SrTiO3 in #11 by r2SCAN => mean distance from Ti to its 5 nearest neighbours 1.916 Å